Calculated properties

orthorhombic FePtNi2 [Pmma], uniaxial strain ε = +2.4% along [100] / PBEsol / magnetic moment 1.18 μB/atom
orthorhombic ZnFeAlO4 [Imma] / PBE+U / magnetic moment 0.00 μB/atom
β-Mn2V2O7 [C2/m], +3% biaxial strain in the (100) plane / r2SCAN / magnetic moment 0.91 μB/atom
rhombohedral Mn2NiAuSb2 [R3m], ε_biax = +1% in the (0001) plane / PBE / magnetic moment 1.50 μB/atom
orthorhombic Nb2VN3 [Immm] / PBEsol / magnetic moment 0.15 μB/atom
tetragonal BaCaMn2Bi4 [P4mm] / PBEsol (remark: not the ground state) / magnetic moment 0.96 μB/atom
rhombohedral PtNi6 [R-3m], ferromagnetic order / optB88-vdW / magnetic moment 0.58 μB/atom
rhombohedral Li2NbOsO6 [R3], ε_biax = -2.4% in the (0001) plane / PBEsol / magnetic moment 0.20 μB/atom